Calculated properties

molybdenum sulfide (Mo$_{15}$S$_{19}$) (P6$_3$/m, no. 176) was studied in r²SCAN, where its magnetic moment equals 0.03 μB per atom.
Within r²SCAN, K$_2$MoO$_9$P$_2$ (C2/c, no. 15) is found to have a hole mass (at 13° from [101]) of 32 m_e.
nickel hafnium germanide (Ni$_2$HfGe) (P6$_3$/mmc, no. 194) was studied in r²SCAN, where its shear modulus equals 91.4 GPa, its Young's modulus equals 235 GPa, its Poisson ratio equals 0.29, its density equals 10.9 g/cm³, its hydrostatic bulk modulus equals 184 GPa and its universal anisotropy index equals 0.04.
Within r²SCAN, the Cu-Au compound CuAu$_4$ (I4/mmm, no. 139) is found to have a reflectance (450 nm) of 47 %, a reflectance (550 nm) of 59 %, a reflectance (633 nm) of 76 % and a reflectance (650 nm) of 80 %.
Within r²SCAN, sodium rhenium fluoride (Na$_2$ReF$_7$) (C2/c, no. 15) is found to have a volume of 13.0 Å³ per atom.
the Co-Ni-Rh compound CoNiRh$_2$ (I-4m2, no. 119) was studied in r²SCAN, where its magnetic moment equals 1.23 μB per atom.
Within r²SCAN, Eu2TiO5 (Pnma) is found to have a hole mass (along b) of 3.7 m_e, a hole mass (along a) of 8.5 m_e and a hole mass (along c) of 8.9 m_e.
Within r2SCAN+rVV10, C$_{20}$H$_{30}$Se (C2, no. 5) is found to have a hole mass (along a) of 32 m_e.